CaRu2O6 (space group P-31m), (11-20) surface, 10.4 Å film | HSE06 hybrid DFT | IP: 5.5 eV
Nb3In (space group Pm-3n), W substituting for Nb, 1 in 24 | HSE12 | DOS near E_F (about ±0.4 eV): 0.957 states/eV per atom
CdAs₂ (space group I4₁22, #98), Mo(Cd) center, site fraction 1/16 | rev-vdW-DF2 (remark: doubtful: it includes the strain energy of another functional's geometry) | energy of substitution: 3.2 eV
In₆P₃As₂Sb (space group P1, #1) | r2SCAN meta-GGA | a-axis lattice constant: 6.079 Å | cell parameter along the b axis: 7.448 Å | lattice constant c: 8.597 Å